Within GAM, Y$_{6}$Ir$_{4}$AgAu in I4/mmm is found to have a heat of formation of -0.5 eV/atom.
Within HSE06+D3, SnH$_{8}$ in I$\bar{4}$m2 (under 1 GPa pressure) is found to have a mass density of 2.022 g cm⁻³, an avg. NN distance r$_{NN}$ of 1.277 Å and a mean distance d$_{avg}$ of the 4 nearest atoms from the Sn site of 1.702 Å.